| Crystal | Symmetry | System | Method | Remark | Result |
|---|---|---|---|---|---|
| gas-phase dissociative electron attachment e⁻ + LaEt3 → LaEt2 + C2H5⁻ | - | - | B2GP-PLYP-D3(BJ)//ωB97X-D3(BJ) | not checked against measurements | 0 K thermochemical limit for the reaction 3.02 eV |
| Mo(C6H6) adsorbed on O-precovered Mo(110) with 11.4 O atoms per nm² | - | surface cell area 1.75 nm² | RPBE//rev-vdW-DF2 | the same calculation in rev-vdW-DF2 missed its lab check on clean surfaces; the layer rearranges into a higher form than its reference, and a lower one may exist; the layer has a lower arrangement that the search missed | energy of formation from Mo(s), CH4(g) and H2(g) 8.04 eV |
| hexagonal La2O3 | No. 164 | (Y_La + H_i) complex, charge -1, Cs symmetry, local vibrational mode: the highest of 4 | r²SCAN | - | H→D isotope shift of the defect's harmonic vibrational frequency -273.6 cm^-1; harmonic frequency ratio r = ω(H)/ω(D) for deuterium substitution of the defect's hydrogen 1.373 |
| wurtzite GaN | P63mc | Mn on Ga's site next to O on N's site, charge 0, spin 5/2, about Cs symmetry, nucleus: Mn with 3 N at 2.05 Å and 1 O at 2.16 Å, part of the defect and with the most spin | DD-PBE0 on HSE06 geometries | transition-metal guests' couplings missed their lab check; the orbital term is left out, and may be large | ⁵⁵Mn isotropic hyperfine coupling constant -94.9 MHz; dipolar part T of the ⁵⁵Mn hyperfine interaction (A∥ = a_iso + 2T) -2.35 MHz |
| oxidation of the Si-Si linkage in Si(SiH3)(OH)2-SiH3 (a molecular model of silicon) in aqueous media with H2O2 as the oxidant | - | stepwise oxidative pathway, 1 M etchant, 4 added explicit waters | PBE0-D3(BJ)/SMD//B3LYP-D4 | this method missed its lab check; in ωB97M-V/SMD it lies below a neighboring minimum, so is no barrier from that side | Gibbs free energy of the first transition state (Si-O bond formation and H transfer) relative to the separated reactants at 25 °C 63.6 kJ mol⁻¹ |
| β-N4Si3 | No. 176 | point defect B_Si, uncharged, spin moment 1 μ_B per defect, 1e20 defects per cm³ | HSE06 (partly with r2SCAN force constants) + T-matrix and Boltzmann transport | the same calculation in r2SCAN missed its lab check; leaves out scattering by the defect's spin or reorientation; this method makes the pure crystal's conductivity far too high | average phonon-defect scattering rate at 2 THz 0.15 ns⁻¹; average phonon-defect scattering rate at 3 THz 0.91 ns⁻¹; average phonon-defect scattering rate at 4 THz 2.1 ns⁻¹; average phonon-defect scattering rate at 6 THz 23 ns⁻¹; average phonon-defect scattering rate at 8 THz 71 ns⁻¹; average phonon-defect scattering rate at 12 THz 85 ns⁻¹ |
| AlRu | No. 221 | vacancy-mediated migration of Zr, Zr substituting for Ru together with an Ru vacancy as the initial state, whose lowest-energy solute-vacancy complex places Zr on an Al site | RPBE on r2SCAN geometries | not checked against measurements; an upper bound; activation energies built on it missed their lab check | E_m (3D) 2.32 eV; energy of the highest solute–vacancy exchange transition state above the lowest-energy solute–vacancy pair 1.47 eV |
| AlNi | No. 221 | vacancy-mediated migration of Sn, Sn substituting for Ni together with an Ni vacancy as the initial state, whose lowest-energy solute-vacancy complex places Sn on an Al site | r²SCAN | - | Sn magnetic moment at the saddle point 0 Bohr magnetons; relaxation volume at the saddle point 17.2 Å3; shortest Sn–Ni separation in the transition-state geometry 2.41 Å; shortest Sn–Al separation in the transition-state geometry 2.71 Å |
| ScI3 adsorbed on (111)-oriented, Al/Sc-terminated Al3Sc after predeposition of 16.4 Al atoms per nm² | - | surface cell area 1.16 nm² | rev-vdW-DF2 | the surface itself rearranges | shortest Sc–Al bond length between adsorbate and surface 2.88 Å; shortest I–Al bond length between adsorbate and surface 2.67 Å; largest Sc-I bond length inside the adsorbate 2.96 Å |
| amorphous oxide of In and Zn in the atomic ratio 1:3 | - | O atom (bonded to 1 In and 3 Zn; 2.90 Å from the defect) at an O vacancy holding one H (charge +1; as H on metal; the missing O was bonded to 1 In and 3 Zn; nearest metals Zn at 2.0 Å, Zn at 2.1 Å, In at 2.4 Å, Zn at 2.8 Å and Zn at 3.4 Å) | LAK on r2SCAN geometries | such values missed their lab check; a learned potential made the glass | nuclear quadrupole coupling constant C_Q of ¹⁷O 0.86 MHz |
| diamond cubic Si | No. 227 | (Au_Si + Ge_Si) complex, net spin moment: 3 μB for charge 0, 2 μB for charge -1, metastable defect configuration for charge -1 | DD-r2SCAN | the spin is unsure; the pair isn't bound at some charges; such values missed their lab check | reorganization energy in charge state 0, from the optimized geometry of charge state -1 0.15 eV; Huang–Rhys factor S for relaxation in charge state 0 from the geometry of charge state -1 10; effective phonon energy ħΩ in charge state 0, along the 0/-1 configuration coordinate 15 meV; reorganization energy in charge state -1, from the optimized geometry of charge state 0 0.14 eV; Huang–Rhys factor S for relaxation in charge state -1 from the geometry of charge state 0 9.7; effective phonon energy ħΩ in charge state -1, along the 0/-1 configuration coordinate 15 meV |
| Al2O3/GaN(0001) interface | - | added F atom (bonded to 2 Ga at 1.90 to 1.95 Å with an angle of 142°; 0.4 Å into the GaN from the interface at the Ga face (0001) of GaN) at an N vacancy with added F (charge 0; 0.4 Å into the GaN from the interface at the Ga face (0001) of GaN) in a stack | HSE06 ΔSCF | atoms' shifts narrowly missed their lab check; one small model of the interface; the glass has partly ordered | F 1s line position on the binding-energy scale (GaN VBM at zero, calibrated to one measured line) 683.62 eV |